1. Ba2ZnPBi [Ima2]: PBE+D3 (remark: doubtful: it includes the strain energy of another functional's geometry) formation energy -0.79 eV/atom
2. NaBaCeAsO₆ [F4̄3m], neutral sodium antisite on the cerium site, relative to the pure elements, supercell of 40 atoms: PBEsol formation energy 9.49 eV
3. W₂MoSi₆ [C2/m], (100) face, slab thickness = 15.6 Å: PBEsol surface energy 2.76 J/m2
4. PdNi [R3̄m]: PBE magnetic moment 0.50 μB/atom
5. HfNbCN [R3m], tantalum substituting for niobium, on 1 of 7 sublattice sites: r2SCAN density of states within about 0.4 eV of the Fermi level 0.296 states/eV per atom
6. Ta₃AlC₂ MAX phase, neutral carbon antisite on the aluminum site, relative to the pure elements, supercell of 48 atoms: r2SCAN formation energy 5.23 eV
7. In₂AlPAs₂ [P3m1], neutral arsenic-site vacancy (next to 1 Al and 3 In), cell size N_atoms = 24: PBEsol (remark: doubtful: the moment doesn't fit the electron count, so bands are partly filled on this k-mesh) net spin moment of the cell 0.510 μB, largest spin moment on one atom 0.034 μB
8. α-Ge₃N₄, neutral nitrogen interstitial, cell size N_atoms = 28: PBE net spin moment of the cell 1 μB, largest spin moment on one atom 0.318 μB
9. WRh₃ [P6₃/mmc]: PBE density of states within about 0.2 eV of the Fermi level 0.775 states/eV per atom
10. ZrTiGe₂Si₂ [F222]: r2SCAN density of states within about 0.4 eV of the Fermi level 0.332 states/eV per atom, energy of mixing from TiGeSi and ZrGeSi in the F222 structure 29.96 meV/atom
11. baddeleyite (ZrO₂), (001) face, slab thickness = 10.4 Å: PBEsol electron affinity 3.50 eV [observed: ZrO2 (phase not stated): electron affinity 2.07 eV]
12. In₃AlN₄ [P3m1], neutral nitrogen interstitial, relative to the pure elements, supercell of 32 atoms: LDA (remark: doubtful: it includes the strain energy of another functional's geometry) formation energy 1.42 eV